DFT results

compound & case & theory & remark & initial-state Ga 1s binding-energy shift (relative to its element's mean in the defect-free film) [eV] & initial-state Ga 1s binding-energy shift (relative to the same atom without the defect) [eV] \\
\hline
a-InGaZnO$_{4}$ (cooling rate 270 K/ps) & Ga atom (bonded to 4 O; 3.52 Å from the defect) at interstitial H (charge -1; as H on metal; nearest metals In at 1.8 Å, In at 2.8 Å, Zn at 3.1 Å, Ga at 3.1 Å and Zn at 3.3 Å) & DFT (r2SCAN) & not checked against measurements; a learned potential made the glass; usually not the lowest form at this charge; without the cell's charged background, about 0.2 eV higher per unit of positive charge; with the core hole its sign may differ & -0.28 & -0.19 \\